NbW in Cmmm, #65 by r²SCAN => bulk modulus K 244 GPa
AlBiCd$_{2}$O$_{6}$ in P2$_{1}$/c, #14 by r²SCAN => bulk modulus K 177 GPa
Cu$_{2}$HfP$_{2}$ in P$\bar{3}$m1, #164 by r²SCAN => bulk modulus K 140 GPa
Na3GdI3Br3 in R3 by r2SCAN+rVV10 => bulk modulus K 19 GPa
BaBPO5 in P3221 by r²SCAN => bulk modulus K 89 GPa
CoF$_{3}$H in Pnma, #62 by r2SCAN+U => bulk modulus K 24 GPa
Cd$_{2}$Hg$_{2}$Te$_{5}$Zn in C2, #5 by r2SCAN+rVV10 => bulk modulus K 45 GPa
Co$_{8}$Fe in I4/mmm, #139 by r²SCAN => bulk modulus K 205 GPa